LiNbO3-type LiTaO3, manganese replacing tantalum; r2SCAN meta-GGA; on-site magnetic moment of Mn in the -3 charge state, integrated over the PAW sphere: 4.41 Bohr magnetons